Q: What does DFT (LDA) give for InGaSe2 (No. 160) (+4.5% strain along [1-100], no Poisson relaxation)?
A: The energy relative to the unstrained structure is 12.66 meV atom⁻¹ and the uniaxial stress σ (positive in tension) is 3.361 GPa.

Task: estimate the GFN1-xTB (tight binding) result for Ga5AlN6 (No. 146) (+0.8% [0001] uniaxial strain).
Answer: energy relative to the unstrained structure 0.452 meV atom⁻¹ and uniaxial stress σ (positive in tension) 1.404 GPa

Task: estimate the PET-OMat-S (machine-learned potential) result for InGaAlN3 (No. 8) ((001) biaxial strain, ε_∥ = -1.5%, ε_⊥ = 0).
Answer: energy relative to the unstrained structure 6.742 meV atom⁻¹ and mean biaxial stress (tension positive) -5.840 GPa

Q: What does rigid-ion Morse (force field) give for MgZnO2 (No. 156) ((0001) biaxial strain, ε_∥ = +1.5%, ε_⊥ = 0)?
A: The energy relative to the unstrained structure is 5.112 meV atom⁻¹ and the mean biaxial stress (tension positive) is 4.425 GPa.

Task: estimate the DFT-PBEsol result for cubic potassium tantalate ((111) biaxial strain, ε_∥ = +2.4%, ε_⊥ = 0).
Answer: energy relative to the unstrained structure 20.02 meV atom⁻¹ and mean biaxial stress (tension positive) 10.17 GPa

Q: What does PET-OMat-S (machine-learned potential) give for HgZnSe2 (R3m) (+1% biaxial strain in the (0001) plane)?
A: The energy relative to the unstrained structure is 1.475 meV atom⁻¹ and the mean biaxial stress (tension positive) is 0.863 GPa.

Q: What does PBE+D3 give for beta-silicon nitride (No. 176) (biaxial ε_∥ = +1.5%, (0001) plane)?
A: The energy relative to the unstrained structure is 7.948 meV atom⁻¹ and the mean biaxial stress (tension positive) is 7.907 GPa.

Q: What does DFT-PBEsol give for Sb2WO6 (No. 41) ((010) biaxial strain, ε_∥ = +4.5%, ε_⊥ = 0)?
A: The energy relative to the unstrained structure is 21.99 meV atom⁻¹ and the mean biaxial stress (tension positive) is 4.229 GPa.

Task: estimate the r2SCAN+rVV10 result for Ga3N2Sb (No. 156) (biaxial ε_∥ = +2.25%, (0001) plane).
Answer: energy relative to the unstrained structure 13.02 meV atom⁻¹ and mean biaxial stress (tension positive) 5.548 GPa

Task: estimate the PET-MAD-S 1.6+D3(BJ) (machine-learned potential) result for Ba2TiSnO6 (P4/mmm) (+2.4% biaxial strain in the (001) plane).
Answer: energy relative to the unstrained structure 15.54 meV atom⁻¹ and mean biaxial stress (tension positive) 7.409 GPa

Q: What does Stillinger-Weber (force field) give for Zn8S5Se3 (No. 156) (+1% [1-100] uniaxial strain)?
A: The energy relative to the unstrained structure is 0.543 meV atom⁻¹ and the uniaxial stress σ (positive in tension) is 0.850 GPa.

Q: What does DFT-r2SCAN give for Ba2SrTi3O9 (No. 25) (+0.5% [100] uniaxial strain)?
A: The energy relative to the unstrained structure is 0.205 meV atom⁻¹ and the uniaxial stress σ (positive in tension) is 1.193 GPa.